First-principles data

binary-encounter-Bethe (BEB) theory on G0W0 levels//ωB97X-D3(BJ) run on gaseous WCl4, name: tungsten tetrachloride (remark: not checked against measurements) finished: electron-impact ionization rate coefficient (Maxwellian electrons, kT = 2 eV) = 4.8e-16 m³/s, electron-impact ionization rate coefficient (Maxwellian electrons, kT = 3 eV) = 3.9e-15 m³/s, electron-impact ionization rate coefficient (Maxwellian electrons, kT = 5 eV) = 2.6e-14 m³/s, electron-impact ionization rate coefficient (Maxwellian electrons, kT = 10 eV) = 1.3e-13 m³/s
binary-encounter-Bethe (BEB) theory on G0W0 levels//ωB97X-D3(BJ) run on gaseous In(allyl)3, name: tris(allyl)indium (remark: not checked against measurements) finished: electron-impact ionization rate coefficient (Maxwellian electrons, kT = 2 eV) = 1.3e-15 m³/s, electron-impact ionization rate coefficient (Maxwellian electrons, kT = 3 eV) = 8.5e-15 m³/s, electron-impact ionization rate coefficient (Maxwellian electrons, kT = 5 eV) = 4.7e-14 m³/s, electron-impact ionization rate coefficient (Maxwellian electrons, kT = 10 eV) = 2.2e-13 m³/s
binary-encounter-Bethe (BEB) theory on G0W0 levels//ωB97X-D3(BJ) run on gaseous TaCl4(Me-amd), name: tetrachloro(N,N'-dimethylacetamidinato)tantalum (remark: not checked against measurements) finished: electron-impact ionization rate coefficient (Maxwellian electrons, kT = 2 eV) = 8.1e-16 m³/s, electron-impact ionization rate coefficient (Maxwellian electrons, kT = 3 eV) = 6.9e-15 m³/s, electron-impact ionization rate coefficient (Maxwellian electrons, kT = 5 eV) = 4.6e-14 m³/s, electron-impact ionization rate coefficient (Maxwellian electrons, kT = 10 eV) = 2.4e-13 m³/s
binary-encounter-Bethe (BEB) theory on G0W0 levels//ωB97X-D3(BJ) run on gaseous CdH2, name: cadmium dihydride (remark: not checked against measurements) finished: electron-impact ionization rate coefficient (Maxwellian electrons, kT = 2 eV) = 1.7e-16 m³/s, electron-impact ionization rate coefficient (Maxwellian electrons, kT = 3 eV) = 1.4e-15 m³/s, electron-impact ionization rate coefficient (Maxwellian electrons, kT = 5 eV) = 8.4e-15 m³/s, electron-impact ionization rate coefficient (Maxwellian electrons, kT = 10 eV) = 4.1e-14 m³/s
binary-encounter-Bethe (BEB) theory on G0W0 levels//ωB97X-D3(BJ) run on gaseous Sn(SiCl3)Cl3, name: trichloro(trichlorosilyl)tin (remark: not checked against measurements) finished: electron-impact ionization rate coefficient (Maxwellian electrons, kT = 2 eV) = 4e-16 m³/s, electron-impact ionization rate coefficient (Maxwellian electrons, kT = 3 eV) = 4.2e-15 m³/s, electron-impact ionization rate coefficient (Maxwellian electrons, kT = 5 eV) = 3.2e-14 m³/s, electron-impact ionization rate coefficient (Maxwellian electrons, kT = 10 eV) = 1.8e-13 m³/s
binary-encounter-Bethe (BEB) theory on G0W0 levels//ωB97X-D3(BJ) run on gaseous SnH3(NHMe), name: trihydrido(methylamido)tin (remark: not checked against measurements) finished: electron-impact ionization rate coefficient (Maxwellian electrons, kT = 2 eV) = 3.4e-16 m³/s, electron-impact ionization rate coefficient (Maxwellian electrons, kT = 3 eV) = 2.7e-15 m³/s, electron-impact ionization rate coefficient (Maxwellian electrons, kT = 5 eV) = 1.7e-14 m³/s, electron-impact ionization rate coefficient (Maxwellian electrons, kT = 10 eV) = 8.3e-14 m³/s
binary-encounter-Bethe (BEB) theory on G0W0 levels//ωB97X-D3(BJ) run on gaseous InH(OMe), name: hydrido(methoxo)indium (remark: not checked against measurements) finished: electron-impact ionization rate coefficient (Maxwellian electrons, kT = 2 eV) = 4.5e-16 m³/s, electron-impact ionization rate coefficient (Maxwellian electrons, kT = 3 eV) = 2.9e-15 m³/s, electron-impact ionization rate coefficient (Maxwellian electrons, kT = 5 eV) = 1.6e-14 m³/s, electron-impact ionization rate coefficient (Maxwellian electrons, kT = 10 eV) = 7.3e-14 m³/s
binary-encounter-Bethe (BEB) theory on G0W0 levels//ωB97X-D3(BJ) run on gaseous WF5(OH), name: pentafluoro(hydroxo)tungsten (remark: not checked against measurements) finished: electron-impact ionization rate coefficient (Maxwellian electrons, kT = 2 eV) = 3.1e-17 m³/s, electron-impact ionization rate coefficient (Maxwellian electrons, kT = 3 eV) = 5.3e-16 m³/s, electron-impact ionization rate coefficient (Maxwellian electrons, kT = 5 eV) = 6.1e-15 m³/s, electron-impact ionization rate coefficient (Maxwellian electrons, kT = 10 eV) = 4.9e-14 m³/s
binary-encounter-Bethe (BEB) theory on G0W0 levels//ωB97X-D3(BJ) run on gaseous Zr(NMe2), name: (dimethylamido)zirconium (remark: not checked against measurements; a ground state's spin is unsure) finished: electron-impact ionization rate coefficient (Maxwellian electrons, kT = 2 eV) = 4.2e-15 m³/s, electron-impact ionization rate coefficient (Maxwellian electrons, kT = 3 eV) = 1.6e-14 m³/s, electron-impact ionization rate coefficient (Maxwellian electrons, kT = 5 eV) = 5.4e-14 m³/s, electron-impact ionization rate coefficient (Maxwellian electrons, kT = 10 eV) = 1.7e-13 m³/s
binary-encounter-Bethe (BEB) theory on G0W0 levels//ωB97X-D3(BJ) run on gaseous RuI(CO)4, name: tetracarbonyliodoruthenium (remark: not checked against measurements) finished: electron-impact ionization rate coefficient (Maxwellian electrons, kT = 2 eV) = 1.1e-15 m³/s, electron-impact ionization rate coefficient (Maxwellian electrons, kT = 3 eV) = 6.9e-15 m³/s, electron-impact ionization rate coefficient (Maxwellian electrons, kT = 5 eV) = 3.6e-14 m³/s, electron-impact ionization rate coefficient (Maxwellian electrons, kT = 10 eV) = 1.7e-13 m³/s
binary-encounter-Bethe (BEB) theory on G0W0 levels//ωB97X-D3(BJ) run on gaseous PdI2, name: palladium diiodide (remark: not checked against measurements) finished: electron-impact ionization rate coefficient (Maxwellian electrons, kT = 2 eV) = 1e-15 m³/s, electron-impact ionization rate coefficient (Maxwellian electrons, kT = 3 eV) = 6.9e-15 m³/s, electron-impact ionization rate coefficient (Maxwellian electrons, kT = 5 eV) = 3.6e-14 m³/s, electron-impact ionization rate coefficient (Maxwellian electrons, kT = 10 eV) = 1.5e-13 m³/s
binary-encounter-Bethe (BEB) theory on G0W0 levels//ωB97X-D3(BJ) run on gaseous MoF5(hmds), name: (bis(trimethylsilyl)amido)pentafluoromolybdenum (remark: not checked against measurements) finished: electron-impact ionization rate coefficient (Maxwellian electrons, kT = 2 eV) = 3.8e-16 m³/s, electron-impact ionization rate coefficient (Maxwellian electrons, kT = 3 eV) = 4.2e-15 m³/s, electron-impact ionization rate coefficient (Maxwellian electrons, kT = 5 eV) = 3.4e-14 m³/s, electron-impact ionization rate coefficient (Maxwellian electrons, kT = 10 eV) = 2.1e-13 m³/s
binary-encounter-Bethe (BEB) theory on Hartree-Fock orbitals with an ωB97M-V threshold run on gaseous AlMe(OMe)2, name: dimethoxo(methyl)aluminium (remark: not checked against measurements) finished: electron-impact ionization rate coefficient (Maxwellian electrons, kT = 2 eV) = 2e-16 m³/s, electron-impact ionization rate coefficient (Maxwellian electrons, kT = 3 eV) = 2e-15 m³/s
binary-encounter-Bethe (BEB) theory on G0W0 levels//ωB97X-D3(BJ) run on gaseous CF3CH2I, name: 1,1,1-trifluoro-2-iodoethane (remark: not checked against measurements) finished: electron-impact ionization rate coefficient (Maxwellian electrons, kT = 2 eV) = 3.1e-16 m³/s, electron-impact ionization rate coefficient (Maxwellian electrons, kT = 3 eV) = 2.4e-15 m³/s, electron-impact ionization rate coefficient (Maxwellian electrons, kT = 5 eV) = 1.5e-14 m³/s, electron-impact ionization rate coefficient (Maxwellian electrons, kT = 10 eV) = 7.9e-14 m³/s
binary-encounter-Bethe (BEB) theory on G0W0 levels//ωB97X-D3(BJ) run on gaseous GaHMe2, name: hydridodimethylgallium (remark: not checked against measurements) finished: electron-impact ionization rate coefficient (Maxwellian electrons, kT = 2 eV) = 2.4e-16 m³/s, electron-impact ionization rate coefficient (Maxwellian electrons, kT = 3 eV) = 2e-15 m³/s, electron-impact ionization rate coefficient (Maxwellian electrons, kT = 5 eV) = 1.4e-14 m³/s, electron-impact ionization rate coefficient (Maxwellian electrons, kT = 10 eV) = 7.2e-14 m³/s
binary-encounter-Bethe (BEB) theory on G0W0 levels//ωB97X-D3(BJ) run on gaseous AlMe3(py), name: trimethyl(pyridine)aluminium (remark: not checked against measurements) finished: electron-impact ionization rate coefficient (Maxwellian electrons, kT = 2 eV) = 8.3e-16 m³/s, electron-impact ionization rate coefficient (Maxwellian electrons, kT = 3 eV) = 6.3e-15 m³/s, electron-impact ionization rate coefficient (Maxwellian electrons, kT = 5 eV) = 3.9e-14 m³/s, electron-impact ionization rate coefficient (Maxwellian electrons, kT = 10 eV) = 1.9e-13 m³/s
binary-encounter-Bethe (BEB) theory on G0W0 levels//ωB97X-D3(BJ) run on gaseous Ir(MeCp)(CO), name: carbonyl(methylcyclopentadienyl)iridium (remark: not checked against measurements; a ground state's spin is unsure) finished: electron-impact ionization rate coefficient (Maxwellian electrons, kT = 2 eV) = 1.6e-15 m³/s, electron-impact ionization rate coefficient (Maxwellian electrons, kT = 3 eV) = 8.9e-15 m³/s, electron-impact ionization rate coefficient (Maxwellian electrons, kT = 5 eV) = 4.4e-14 m³/s, electron-impact ionization rate coefficient (Maxwellian electrons, kT = 10 eV) = 2e-13 m³/s
binary-encounter-Bethe (BEB) theory on G0W0 levels//ωB97X-D3(BJ) run on gaseous Al(OSiH3), name: (siloxo)aluminium (remark: not checked against measurements) finished: electron-impact ionization rate coefficient (Maxwellian electrons, kT = 2 eV) = 4.2e-16 m³/s, electron-impact ionization rate coefficient (Maxwellian electrons, kT = 3 eV) = 2.9e-15 m³/s, electron-impact ionization rate coefficient (Maxwellian electrons, kT = 5 eV) = 1.7e-14 m³/s, electron-impact ionization rate coefficient (Maxwellian electrons, kT = 10 eV) = 7.6e-14 m³/s
binary-encounter-Bethe (BEB) theory on G0W0 levels//ωB97X-D3(BJ) run on gaseous SiEtF, name: ethylfluorosilicon (remark: not checked against measurements) finished: electron-impact ionization rate coefficient (Maxwellian electrons, kT = 2 eV) = 3.2e-16 m³/s, electron-impact ionization rate coefficient (Maxwellian electrons, kT = 3 eV) = 2.3e-15 m³/s, electron-impact ionization rate coefficient (Maxwellian electrons, kT = 5 eV) = 1.4e-14 m³/s, electron-impact ionization rate coefficient (Maxwellian electrons, kT = 10 eV) = 7.1e-14 m³/s
binary-encounter-Bethe (BEB) theory on G0W0 levels//ωB97X-D3(BJ) run on gaseous tBuOH, name: tert-butanol (remark: not checked against measurements) finished: electron-impact ionization rate coefficient (Maxwellian electrons, kT = 2 eV) = 1.7e-16 m³/s, electron-impact ionization rate coefficient (Maxwellian electrons, kT = 3 eV) = 1.8e-15 m³/s, electron-impact ionization rate coefficient (Maxwellian electrons, kT = 5 eV) = 1.4e-14 m³/s, electron-impact ionization rate coefficient (Maxwellian electrons, kT = 10 eV) = 8.4e-14 m³/s
binary-encounter-Bethe (BEB) theory on G0W0 levels//ωB97X-D3(BJ) run on gaseous MgI, name: magnesium monoiodide (remark: not checked against measurements) finished: electron-impact ionization rate coefficient (Maxwellian electrons, kT = 2 eV) = 1.1e-15 m³/s, electron-impact ionization rate coefficient (Maxwellian electrons, kT = 3 eV) = 6.5e-15 m³/s, electron-impact ionization rate coefficient (Maxwellian electrons, kT = 5 eV) = 2.9e-14 m³/s, electron-impact ionization rate coefficient (Maxwellian electrons, kT = 10 eV) = 1.1e-13 m³/s
binary-encounter-Bethe (BEB) theory on G0W0 levels//ωB97X-D3(BJ) run on gaseous NbO(NH2), name: amidooxoniobium (remark: not checked against measurements) finished: electron-impact ionization rate coefficient (Maxwellian electrons, kT = 2 eV) = 8.8e-16 m³/s, electron-impact ionization rate coefficient (Maxwellian electrons, kT = 3 eV) = 4.7e-15 m³/s, electron-impact ionization rate coefficient (Maxwellian electrons, kT = 5 eV) = 2.2e-14 m³/s, electron-impact ionization rate coefficient (Maxwellian electrons, kT = 10 eV) = 8.7e-14 m³/s
binary-encounter-Bethe (BEB) theory on G0W0 levels//ωB97X-D3(BJ) run on gaseous Mg(NEtMe)(OH), name: (ethylmethylamido)(hydroxo)magnesium (remark: not checked against measurements) finished: electron-impact ionization rate coefficient (Maxwellian electrons, kT = 2 eV) = 7.2e-16 m³/s, electron-impact ionization rate coefficient (Maxwellian electrons, kT = 3 eV) = 4.5e-15 m³/s, electron-impact ionization rate coefficient (Maxwellian electrons, kT = 5 eV) = 2.5e-14 m³/s, electron-impact ionization rate coefficient (Maxwellian electrons, kT = 10 eV) = 1.2e-13 m³/s
binary-encounter-Bethe (BEB) theory on G0W0 levels//ωB97X-D3(BJ) run on gaseous AlMe2(CH2tBu), name: dimethyl(neopentyl)aluminium (remark: not checked against measurements) finished: electron-impact ionization rate coefficient (Maxwellian electrons, kT = 2 eV) = 5.5e-16 m³/s, electron-impact ionization rate coefficient (Maxwellian electrons, kT = 3 eV) = 4.8e-15 m³/s, electron-impact ionization rate coefficient (Maxwellian electrons, kT = 5 eV) = 3.3e-14 m³/s, electron-impact ionization rate coefficient (Maxwellian electrons, kT = 10 eV) = 1.8e-13 m³/s